Simulation summary

We ran DD-r2SCAN on substitutional Mg on the Hf site (Mg_Hf) in monoclinic HfO2 (N↑ − N↓ equivalent to 1 μB at q = -1 and 0 μB at q = -2) (remark: one charge is never the lowest (negative U); the host also self-traps holes; such values missed their lab check) and found that its vertical photoionization energy for hole emission from charge state -1 is 3.05 eV.
We ran HISS on a vacancy of Si in diamond cubic Si in Fd-3m (net spin 1 μB at charge -1 and 0 μB at charge -2) (remark: the spin is unsure; such values missed their lab check) and found that its optical ionization energy (vertical) for electron detrapping from charge -2 is 0.51 eV and its classical (Franck-Condon) emission energy for radiative hole capture at charge -2 is 0.90 eV.
When substitutional Co on the Zr site (Co_Zr) in monoclinic ZrO2 (N↑ − N↓ equivalent to 4 μB at q = +1 and 5 μB at q = 0) is calculated with r²SCAN (remark: the same atoms are lower as another defect; the spin is unsure; the host also self-traps holes; such energies were too low in their lab check), the vertical photoionization energy for hole emission from charge state +1 is 1.36 eV.
When substitutional Ga on the Hf site (Ga_Hf) in HfZrO4 in Pc, #7 (net spin moment: 2 μB for charge +1, 1 μB for charge 0, metastable defect configuration for charge 0) is calculated with HISS (remark: the same atoms are lower as another defect; the host also self-traps holes; such values missed their lab check), the vertical photoionization energy for hole emission from charge state +1 is 2.62 eV.
We ran HSE on substitutional Mg on the Ga site (Mg_Ga) in monoclinic Ga2O3 (at the Ga site with 6 O neighbors (average distance 2.00 Å), spin moment 2 μB in the +1 charge state and 1 μB in the 0 charge state, with the 0 charge state in a metastable structure) (remark: the host also self-traps holes; such energies were too low in their lab check) and found that its vertical photoionization energy for hole emission from charge state +1 is 1.55 eV.
We ran HSE on a pair made of H at an interstitial site and substitutional Ga on the Si site (H_i–Ga_Si) in α-quartz SiO2 (N↑ − N↓ equivalent to 0 μB at q = 0 and 1 μB at q = -1) (remark: it has rearranged away from the named sites; one charge is never the lowest (negative U); such energies were too low in their lab check) and found that its optical ionization energy (vertical) for electron detrapping from charge -1 is 3.28 eV and its classical (Franck-Condon) emission energy for radiative hole capture at charge -1 is 4.54 eV.
When substitutional Ru on the Al site (Ru_Al) in corundum (Al2O3) (N↑ − N↓ equivalent to 0 μB at q = -1 and 1 μB at q = -2) is calculated with HISS (remark: one charge is never the lowest (negative U); such values missed their lab check), the optical ionization energy (vertical) for electron detrapping from charge -2 is 2.69 eV and the classical (Franck-Condon) emission energy for radiative hole capture at charge -2 is 6.75 eV.
When interstitial N in 4H-SiC in P63mc (net spin 1 μB at charge 0 and 0 μB at charge -1, in a metastable form at charge 0) is calculated with DD-r2SCAN (remark: such values missed their lab check), the optical ionization energy (vertical) for electron detrapping from charge -1 is 2.66 eV, the classical (Franck-Condon) emission energy for radiative hole capture at charge -1 is 0.84 eV and the vertical photoionization energy for hole emission from charge state 0 is 3.47 eV.
We ran HSE on W at an interstitial site (W_i) in wurtzite GaN (net spin moment: 2 μB for charge +2, 1 μB for charge +1, metastable defect configuration for charge +1) (remark: such energies were too low in their lab check) and found that its optical ionization energy (vertical) for electron detrapping from charge +1 is 0.97 eV and its classical (Franck-Condon) emission energy for radiative hole capture at charge +1 is 2.25 eV.
We ran r²SCAN on substitutional Os on the Si site (Os_Si) in beta-Si3N4 in P63/m, #176 (net spin moment: 2 μB for charge -4, 1 μB for charge -5, metastable defect configuration for charge -5) (remark: one charge is never the lowest (negative U); the spin is unsure; an unsure charge correction; such energies were too low in their lab check) and found that its optical ionization energy (vertical) for electron detrapping from charge -5 is 1.21 eV and its classical (Franck-Condon) emission energy for radiative hole capture at charge -5 is 3.77 eV.
We ran HISS on substitutional Mn on the La site (Mn_La) in hexagonal La2O3 in P-3m1, #164 (N↑ − N↓ equivalent to 2 μB at q = +4 and 1 μB at q = +3) (remark: the spin is unsure; may be a broken-symmetry spin state; the host also self-traps holes; such values missed their lab check) and found that its vertical photoionization energy for hole emission from charge state +4 is 2.19 eV.
When substitutional W on the In site (W_In) in InGaZnO4 in P2/m, #10 (cation-ordered structure, In site coordinated by 6 O, average distance 2.19 Å, total magnetic moment 0 μB for q = +3 and 1 μB for q = +2) is calculated with r²SCAN (remark: such energies were too low in their lab check), the optical ionization energy (vertical) for electron detrapping from charge +2 is 1.48 eV and the classical (Franck-Condon) emission energy for radiative hole capture at charge +2 is 0.31 eV.